Calculated properties

crystal & space group & system & functional & remark & result & measured \\
\hline
SiS$_2$ & P6$_3$/mmc, hexagonal & - & rev-vdW-DF2 & - & reflectance R at λ = 589 nm 28.64 %; n(589 nm) 2.979; k at 589 nm 0.930; n(193 nm) 2.767; k at 193 nm 3.186 & - \\
Hf$_4$AlC$_3$ & P6$_3$/mmc, hexagonal & - & DFT-PBEsol & - & reflectance R at λ = 589 nm 47.55 %; n(589 nm) 2.999; k at 589 nm 2.623; n(193 nm) 1.937; k at 193 nm 1.766 & - \\
ZnBi2O6 & C2 & - & DFT-PBEsol & - & reflectance R at λ = 589 nm 28.97 %; n(589 nm) 2.797; k at 589 nm 1.155; n(193 nm) 2.313; k at 193 nm 0.917 & - \\
Hf2VSi2 & P4/mbm & - & SCAN+rVV10 & - & reflectance R at λ = 589 nm 50.89 %; n(589 nm) 3.313; k at 589 nm 2.895; n(193 nm) 2.210; k at 193 nm 2.420 & - \\
Ga$_3$Al$_3$N$_5$P & Pmm2, orthorhombic & ε = -1.5% along [010], all other strain components zero & DFT-PBEsol & - & reflectance R at λ = 589 nm 18.49 %; n(589 nm) 2.504; k at 589 nm 0.102; n(193 nm) 2.491; k at 193 nm 1.904 & - \\
As & Pm-3m & - & DFT (LDA) & doubtful: the k-mesh, or the interpolation on it, may be too coarse & reflectance R at λ = 589 nm 93.29 %; n(589 nm) 0.898; k at 589 nm 7.069; n(193 nm) 2.196; k at 193 nm 1.319 & As (grey amorphous): refractive index 3.35 (at 800 nm) \\
MgAl2O4 spinel & Fd-3m & +1.5% uniaxial strain along [111], other dimensions held & DSH & - & reflectance R at λ = 589 nm 5.120 %; n(589 nm) 1.585; k at 589 nm 0.000; n(193 nm) 1.679; k at 193 nm 0.000 & unstrained MgAl2O4 (spinel, Fd-3m): refractive index 1.719 (at 589 nm, natural mineral) \\
FePdAs & P4/nmm, tetragonal & - & r2SCAN-L & - & reflectance R at λ = 589 nm 48.23 %; n(589 nm) 3.418; k at 589 nm 2.625; n(193 nm) 1.836; k at 193 nm 1.919 & - \\
Ca$_2$RhO$_4$ & I4/mmm, tetragonal & - & DFT-PBEsol & - & reflectance R at λ = 589 nm 17.43 %; n(589 nm) 2.278; k at 589 nm 0.539; n(193 nm) 1.778; k at 193 nm 1.340 & - \\
Ti$_3$Nb$_3$Pb$_2$ & R32, rhombohedral & cell parameters taken from Ti$_3$Nb$_3$Pt$_2$ & DFT-PBEsol & - & reflectance R at λ = 589 nm 58.74 %; n(589 nm) 3.296; k at 589 nm 3.674; n(193 nm) 1.804; k at 193 nm 2.367 & - \\
Pd$_4$AgAuSn$_2$ & P4/nmm, tetragonal & - & DFT-PBEsol & doubtful: two programs disagree under PBEsol & reflectance R at λ = 589 nm 48.53 %; n(589 nm) 1.558; n(193 nm) 1.633 & - \\
Sc$_2$C & P-3m1, trigonal & pressure: 16 GPa & DFT-r2SCAN & - & reflectance R at λ = 589 nm 37.54 %; n(589 nm) 2.942; n(193 nm) 1.653; k at 193 nm 1.452 & - \\
TaP & Cmcm & -1% biaxial strain in the (001) plane & DFT-r2SCAN & - & reflectance R at λ = 589 nm 51.03 %; n(589 nm) 3.399; k at 589 nm 2.901; n(193 nm) 2.318; k at 193 nm 2.543 & - \\
Zr$_3$S$_2$SeTe$_3$ & R3, rhombohedral & - & r2SCAN+D3(BJ) & - & reflectance R at λ = 589 nm 37.59 %; n(589 nm) 2.137; k at 589 nm 1.964; n(193 nm) 1.546; k at 193 nm 1.482 & - \\
VBBiO & P4/nmm & - & DFT-PBEsol & - & reflectance R at λ = 589 nm 66.16 %; n(589 nm) 3.498; k at 589 nm 4.595; n(193 nm) 0.822; k at 193 nm 1.817 & - \\
Cd₂WNbN₄ & No. 187 & at a pressure of 2.5 GPa & DFT-PBEsol & - & reflectance R at λ = 589 nm 34.21 %; n(589 nm) 3.369; k at 589 nm 1.181; n(193 nm) 2.416; k at 193 nm 2.451 & - \\
Ti$_3$Nb$_3$Pd$_2$ & R32, rhombohedral & - & DFT-r2SCAN & - & reflectance R at λ = 589 nm 69.36 %; n(589 nm) 2.877; k at 589 nm 4.746; n(193 nm) 1.118; k at 193 nm 2.527 & - \\
TiNi$_4$Ag & F-43m, cubic & pressure: 10 GPa & DFT-PBEsol & - & reflectance R at λ = 589 nm 61.09 %; n(589 nm) 2.999; k at 589 nm 3.853; n(193 nm) 0.954; k at 193 nm 1.882 & - \\
Ag$_2$HgSnS$_3$Se & P1, triclinic & - & DFT-PBEsol & - & reflectance R at λ = 589 nm 27.71 %; n(589 nm) 2.834; k at 589 nm 0.991; n(193 nm) 1.922; k at 193 nm 1.784 & - \\
CrMn3Ni2 & Amm2 & - & DFT (LDA) & - & reflectance R at λ = 589 nm 72.95 %; n(589 nm) 3.735; k at 589 nm 5.729; n(193 nm) 0.907; k at 193 nm 2.198 & - \\
Ti$_5$Mn$_3$ & P4/mmm, tetragonal & - & DFT-PBEsol & - & reflectance R at λ = 589 nm 61.17 %; n(589 nm) 4.617; k at 589 nm 4.001; n(193 nm) 0.626; k at 193 nm 2.278 & - \\
TiNbAl6 & Cmme & at 8 GPa & r2SCAN-L & - & reflectance R at λ = 589 nm 51.83 %; k at 589 nm 2.705; n(193 nm) 1.302; k at 193 nm 3.290 & - \\
CsInBiH & P3m1, trigonal & +2% (0001) biaxial strain & DFT-HSE06 & - & reflectance R at λ = 589 nm 26.18 %; n(589 nm) 2.982; k at 589 nm 0.550; n(193 nm) 1.253; k at 193 nm 1.632 & - \\
ordered Sn$_{1.5}$Si$_{1.5}$P$_4$ & Pm, monoclinic & - & DFT-PBEsol & - & reflectance R at λ = 589 nm 44.80 %; n(589 nm) 4.338; k at 589 nm 1.715; n(193 nm) 1.239; k at 193 nm 2.477 & - \\